Simulation summary

With PBEsol, we obtain for a neutral S vacancy (site 2 of 2) in tetragonal ordered CdS₀.₇₅Se₀.₂₅ (P4̄m2) (32-atom cell, from the pure elements) a ΔEf of 2.81 eV. Calculations on a neutral S interstitial in Pb3SnSSe3 (Pmm2) (32-atom cell, from the pure elements) with r2SCAN yield a ΔEf of 1.05 eV. Calculations on a neutral Al vacancy (site 1 of 3) in InGa3Al4As8 (C2) (32-atom cell, from the pure elements) with PBEsol yield a ΔEf of 3.53 eV. With WC, we obtain for a neutral C vacancy (site 1 of 3) in monoclinic Ti₅Nb₃C₄ (titanium niobium carbide) (Cm) (24-atom cell, from the pure elements) (remark: doubtful: it includes the strain energy of another functional's geometry) a ΔEf of 2.82 eV.